DFT results

orthorhombic EuPtTiTe5 (Cmmm); r²SCAN; volume: 34 A^3/atom
Be8SiC5 (I-4m2); HSE06; calculated bandgap: 1.7 eV
Mn2Co3Al (Cmmm); r²SCAN; G-modulus: 102 GPa; elastic modulus: 248 GPa
monoclinic germanium dioxide (C2/m); HSE06; magnetic moment: 0.0 μB per atom
trigonal WMo6Re2C9 (P321); r²SCAN; bulk modulus K: 388 GPa
orthorhombic KCu2Ni2S3 (Pmm2); r²SCAN (remark: the magnetic order is undecided); maximum local magnetic moment: 0.92 μ_B; magnetization: 0.21 T; magnitude of the spin polarization at the Fermi level: 24 %
monoclinic CoPd5Bi4Se4 (C2); r²SCAN; D_calc: 9.42 g cm⁻³; E_hull (compound itself excluded from the hull): 47 meV/atom; cohesive energy: 3.49 eV/atom; D(EF): 0.28 per eV per atom
monoclinic La2HfO4 (C2/m); r²SCAN+rVV10; magnetic moment: 0.0 μB per atom
Hg2Se (P-3m1); r²SCAN+rVV10; D_calc: 11.09 g cm⁻³; E_hull (compound itself excluded from the hull): 77 meV/atom; cohesive energy: 1.47 eV/atom; D(EF): 0.30 per eV per atom
AgSbTe (P-3m1); r²SCAN+rVV10; formation energy from the elements: 0.0 eV/atom
monoclinic In4WO5 (P2/c); r²SCAN; volume: 16 A^3/atom
orthorhombic Zn3BN3 (Pnma); r²SCAN; calculated bandgap: 1.5 eV
monoclinic K4FeTe3 (C2/m); r²SCAN; D_calc: 3.13 g cm⁻³; cohesive energy: 2.77 eV/atom
orthorhombic HfTi10MnB24(011) (Cmmm); r²SCAN; surface energy per unit area: 3.3 J/m^2
hexagonal barium carbonate(10-11) (P-62m); r²SCAN (remark: perhaps lowered by a distortion); surface energy per unit area: 0.3 J/m^2
icosahedral boron arsenide (B6As); HSE06; calculated bandgap: 3.4 eV; vs experiment: band gap 3.2 eV